Computed values

- a free-standing (111) film of 3 cation layers cut from polar orthorhombic (Pca21) Hf0.5Zr0.5O2, polar axis c, Hf and Zr in alternate planes, with 4 × (O replaced by 2 F) on each face per 45 Å² cell: r2SCAN+rVV10 (remark: not checked against measurements; it may have no barrier to the lower form; only metastable) average F–cation bond length for F coordinated by 2 cations in the film interior 2.14 Å, mean Bader charge of F bound to 2 cations inside the film -0.79 e